DFT results

transition-state theory on rev-vdW-DF2//r²SCAN+rVV10 gives the reaction Ru(cymene)(chd) → Ru(chd)* + cymene* (Ru(cymene)(chd) = (1,3-cyclohexadiene)(p-cymene)ruthenium) at a full inhibitor layer of butanethiol (bound by BuSH → C4H9S* + ½ H2; 5.6 per nm²), less one molecule per cell, on bare (100) face of TiN (supercell area 1.78 nm², p_gas = 10 Pa) (remark: not checked against measurements; a surface atom is drawn up, over an unknown barrier; from a constrained structure, not a true saddle; its electronic state is in doubt; the final products' energy is unknown; the reference layer relaxed to a lower form; with estimated vibrations) a log10 of the net rate per site in s⁻¹, ignoring competing reactions (150 °C) of -80.4, a log10 of the net rate per site in s⁻¹, ignoring competing reactions (250 °C) of -65.5 and a log10 of the net rate per site in s⁻¹, ignoring competing reactions (350 °C) of -55.4.
transition-state theory on rev-vdW-DF2//r²SCAN+rVV10 predicts that MoCl5 adsorbed on a full inhibitor layer of (dimethylamino)trimethylsilane (bound by SiMe3(NMe2) + H* → SiC3H9* + C2H7N; 3.1 per nm²), less one molecule per cell, on OH-covered m-HfO2(-111) (terminal hydroxyls: 2.3 nm⁻², bridging hydroxyls: 2.3 nm⁻²) (supercell area 1.31 nm², p_gas = 10 Pa) (remark: not checked against measurements; the reference layer relaxed to a lower form; with estimated vibrations) has a log10 of the equilibrium fractional coverage by the intact molecule, ignoring reactions (400 °C) of -8.5.
transition-state theory on ωB97M-V//r²SCAN+rVV10 predicts that the reaction O-[C3H9Si]* + Ru(acac)2(CO)2 → O-Ru(acac)(CO)2* + [C3H9Si]acac (Ru(acac)2(CO)2 = bis(acetylacetonato)dicarbonylruthenium) at a full inhibitor layer of (dimethylamino)trimethylsilane (bound by SiMe3(NMe2) + H* → SiC3H9* + C2H7N; 2.8 per nm²), less one molecule per cell, on amorphous SiO2 surface bearing 4.1 OH groups per nm² (supercell area 1.45 nm², p_gas = 10 Pa) (remark: not checked against measurements; a higher saddle may lie on the way; crowded by its periodic images; one patch of a glass that a learned potential made; the slab has a lower form; with estimated vibrations) has a log10 of the net rate per site in s⁻¹, ignoring competing reactions (150 °C) of -27.6.
r²SCAN+rVV10 gives tetrakis(dimethylamido)hafnium adsorbed on a full inhibitor layer of butanethiol (bound by BuSH → C4H9S* + ½ H2; 6.1 per nm²) on bare W(110) surface (cell footprint 1.48 nm²) a shortest distance from the molecule's H to an inhibitor's H of 2.23 Å, a height of the precursor's Hf above the undisturbed layer's top heavy atom of 4.3 Å and a net Bader charge of the adsorbed molecule of 0.01 e.